| compound | space group | system | method | nearest-neighbor distance of V at the dislocation core [Å] | net charge of V at the dislocation core from Löwdin population analysis [e] | core-centre distance of the minimum-energy site [Å] | ΔV/V (Voronoi) of its most favorable site in the clean core [%] |
|---|---|---|---|---|---|---|---|
| Ta | Im3̄m | V replacing Ta at a ⟨100⟩ dislocation of edge character, Burgers vector ⟨100⟩, line along ⟨011⟩, glide plane (011), one defect per 9.3 Å of line | DFT (PBEsol) | 2.56 | 0.29 | 1.3 | -9.6 |